DFT results

Calculations on PtCo2Nb (space group I-4m2, tetragonal) with DFT (r2SCAN) yield a magnetic moment per atom of 0.56 μ_B/atom.